Simulation summary

When Ba3BrCl5 (Amm2) is calculated with DD-RSH-CAM, the computed band gap is 7.26 eV.